A neutral As interstitial in Ga3Al2N2As3 (space group Cm) (40-atom cell, from the pure elements) was studied in r2SCAN meta-GGA, where its defect formation enthalpy ΔH_f equals 2.33 eV.
Within r2SCAN+SOC, a neutral Pd vacancy (8-fold site) in PtPd3In4 (space group R-3m, #166) (32-atom supercell, referenced to the pure elements) (remark: doubtful: it includes the strain energy of another functional's geometry) is found to have a defect formation enthalpy ΔH_f of 1.04 eV.